{"compound": "Si4C3Ge", "space_group": "P-43m", "system": "neutral Ge vacancy, 64-atom cell", "method": "PBE+D3", "remark": "doubtful", "density of states within about 0.4 eV of the Fermi energy [states/eV per atom]": 0.052}
{"compound": "ordered Hf0.5Ti0.5O2", "space_group": "C2/m", "method": "HSE06", "calculated electronic band gap [eV]": 4.88, "experiment": "Hf0.5Ti0.5O2 (orthorhombic, Pbcn): optical gap = 3.42 eV (film, as deposited, indirect allowed transition, XPS Hf:Ti 0.48:0.52, optical absorption)"}
{"compound": "SnBiSbS4", "system": "neutral point defect Bi_{Sb} in a sheet, 28-atom simulation cell, with respect to the elemental phases", "method": "r2SCAN", "defect formation enthalpy ΔHf [eV]": -0.52}
{"compound": "Ge2WCrTe6", "space_group": "R3", "system": "sheet, 2 layers", "method": "PBE+D3(BJ)", "maximum site-projected spin moment [Bohr magnetons]": 2.833}
{"compound": "In2ScGa2AlN6", "space_group": "Cm", "method": "PBEsol", "me* [m₀]": 0.20}
{"compound": "Nb2Cr2CN (110)", "space_group": "P4mm", "system": "6.4 Å thick film", "method": "r2SCAN", "remark": "doubtful", "specific surface energy [J/m^2]": 2.07}
{"compound": "ordered Sc0.25In0.75N", "space_group": "Pm-3m", "system": "neutral point defect v_{N} (next to 4 In and 2 Sc), 32-atom simulation cell, with respect to the elemental phases", "method": "PET-OMAD-S (machine-learned potential)", "defect formation enthalpy ΔHf [eV]": 1.46}
{"compound": "barium orthostannate (001)", "space_group": "I4/mmm", "system": "6.7 Å thick film", "method": "PBE", "specific surface energy [J/m^2]": 0.46}